[LDA] tetragonal PdV2 (P4/nmm, #129): heat of formation = -0.19 eV per atom
[MS-PBEl] orthorhombic In2KF7 (Cmmm, #65) (remark: doubtful: it includes the strain energy of another functional's geometry): heat of formation = -2.49 eV per atom
[SCAN] AlB2P2As (I-4m2): heat of formation = -0.26 eV per atom
[optB88-vdW] PdAuAg (I4mm): heat of formation = -0.08 eV per atom